gaseous Co(C2Me2)(CO)2(NO)⁺, doublet, cation of: (2-butyne)dicarbonyl(nitrosyl)cobalt
functional: ωB97X-D3(BJ)
Hirshfeld spin population on the 2-butyne ligand: 0.07
lowest spin population on any one carbonyl ligand from Hirshfeld analysis: 0.00
highest Hirshfeld spin population among the CO ligands: 0.02
nitrosyl ligand spin population (Hirshfeld): -0.83